First-principles data

r2SCAN predicts that amorphous InGaZnO4 with one O atom replaced by N (charge +1, as N bonded to an O, with O bonded to Zn at 2.03 Å, Zn at 2.13 Å, In at 2.36 Å, and N bonded to Ga at 1.93 Å, Ga at 2.00 Å, In at 2.39 Å) (remark: a learned potential made the glass) has an O–N distance of 1.517 angstrom, a highest harmonic vibrational frequency of the defect atoms (host fixed) of 777 cm^-1, a Bader charge on that O atom of -0.89 e and a Bader charge on that N atom of -0.89 e.